Formula & Space group & System & Functional & Result \\
\hline
GaZn$_2$AgO$_4$(001) surface & I$\bar{4}$2m, No. 121 & terminated by half a plane of Zn, with 2 O beneath & r²SCAN & perpendicular relaxation of the outermost zinc atoms away from the slab's central plane -0.67 angstrom \\
Y4ON3 & Pm-3m & (110) surface, ending in half a plane of Y2N2 over Y2ON & r²SCAN & perpendicular relaxation of the outermost yttrium atoms away from the slab's central plane -0.17 angstrom; perpendicular relaxation of the outermost nitrogen atoms away from the slab's central plane -0.22 angstrom \\
MgHf2Zn3 & P4/mmm & (101) surface, ending in HfZn over MgZn & r²SCAN & perpendicular relaxation of the outermost hafnium atoms away from the slab's central plane -0.17 angstrom; perpendicular relaxation of the outermost zinc atoms away from the slab's central plane -0.03 angstrom \\
ordered GeTe$_{0.5}$Se$_{0.5}$(100) surface & Pmc2$_1$, No. 26 & terminated by half a plane of GeTe, with GeSe beneath & r2SCAN+rVV10 & perpendicular relaxation of the outermost germanium atoms away from the slab's central plane -0.59 angstrom; perpendicular relaxation of the outermost tellurium atoms away from the slab's central plane 0.22 angstrom \\